Simulation summary

OH-terminated amorphous SiO2 (4.1 OH nm⁻²), inhibitor layer of butyltrihydroxysilane (bound by Si(nBu)(OH)3 + H* → SiC4H11O2* + H2O), 1.45 nm² surface unit cell, packing density 0.7 molecules/nm²
functional: r2SCAN+rVV10
remark: one patch of a glass that a learned potential made; the slab has a lower form
θ_vdW: 0.29
maximum pinhole diameter: 8.0 angstrom
mean vertical distance from the surface to the molecules' topmost atoms: 3.0 angstrom

β-trisilicon tetranitride, N-site Se, 3-fold Si-coordinated N site, mean distance 1.73 Å, total magnetic moment 0 μB for q = +1 and 1 μB for q = 0, metastable configuration for q = +1
functional: HISS
remark: one charge is never the lowest (negative U); such values missed their lab check
Franck–Condon relaxation energy in charge state +1 after a vertical transition from charge state 0: 2.69 eV

IGZO (space group R3m), In-site Zr, ordered host, defect in charge state +1
functional: r²SCAN
minimum principal value of the onsite force-constant tensor Φ_ii of the zirconium atom: 11.2 eV/Å²
Zr self-force constant in the principal direction of intermediate stiffness: 22.1 eV/Å²
largest eigenvalue of the on-site force-constant matrix of Zr: 22.1 eV/Å²

the transition state for diffusion of N into the Ta(110) surface, 1.6 N atoms/nm², between its most stable site up to 2.15 Å deep and that 2.15 to 4.3 Å deep
functional: rev-vdW-DF2
N vib. freq. (fixed host, lower of 2 modes ⊥ to path): 567 1/cm
upper transverse-mode frequency of nitrogen in the rigid-lattice approximation: 590 1/cm

amorphous In2O3, O atom (bonded to 4 In at 2.13 to 2.31 Å), defect-free, quenched sample 4
functional: r2SCAN with semicore states
remark: such values missed their lab check; a learned potential made the glass
¹⁷O quadrupolar coupling constant C_Q: 1.93 MHz

Cu (space group Fm-3m), free-standing 1.07 nm thick (100) film, 6 atomic layers, with 7.8 F atoms/nm² adsorbed in an ordered layer on the top face, 300 K, current along [001]
functional: PBEsol on rescaled r2SCAN geometries
remark: not checked against measurements
conductance per unit width in the ballistic limit (Fermi energy shifted by -0.2 eV): 9.87 G₀/nm
conductance per unit width in the ballistic limit (Fermi energy shifted by -0.1 eV): 8.36 G₀/nm
conductance per unit width in the ballistic limit (Fermi energy shifted by +0.1 eV): 9.11 G₀/nm
conductance per unit width in the ballistic limit (Fermi energy shifted by +0.2 eV): 11.4 G₀/nm

a-InGaZnO (In:Ga:Zn = 2:1:1), In atom (with a share of the trapped electrons; neighbours O at 2.05, 2.12 and 2.16 Å; nearest metal Ga at 2.69 Å; 1.92 Å from the defect) at an O vacancy (charge 0; the missing O was bonded to 1 In, 1 Ga and 1 Zn; nearest metals Ga at 1.5 Å, In at 1.9 Å, Zn at 2.5 Å, Ga at 3.4 Å and Zn at 3.5 Å)
functional: LAK ΔSCF on r2SCAN geometries
remark: not checked against measurements; a learned potential made the glass
In 3d core-level binding energy shift relative to the In average in the defect-free film: -0.31 eV

zinc-blende GaSb (space group F-43m), B on Ga's site, neutral, 1e20 defects/cm³
functional: r2SCAN + T-matrix and Boltzmann transport
remark: this method missed its lab check
mode-averaged phonon scattering rate at 0.5 THz due solely to defect-induced mass disorder: 0.013 ns⁻¹
mode-averaged phonon scattering rate at 1 THz due solely to defect-induced mass disorder: 0.26 ns⁻¹
mode-averaged phonon scattering rate at 1.5 THz due solely to defect-induced mass disorder: 3.0 ns⁻¹
mode-averaged phonon scattering rate at 2 THz due solely to defect-induced mass disorder: 16 ns⁻¹
mode-averaged phonon scattering rate at 3 THz due solely to defect-induced mass disorder: 3.0 ns⁻¹